orthorhombic AgMgZn (space group Cmcm) / LDA / volume 16.7 Å³ per atom
orthorhombic RbYCdAs2 (0 1 0) surface (space group Cmc21), d_slab = 15.0 Å / PBE+rVV10L / calculated smallest direct gap 0.284 eV
monoclinic ordered SnS1.5Se0.5 (space group Pm), two-dimensional structure, layer count 1 / HSEsol (remark: doubtful) / electron affinity 5.07 eV
NiSi, (001) film, about 11 Å thick, with Ge for the outermost Si / PBE / work function 4.45 eV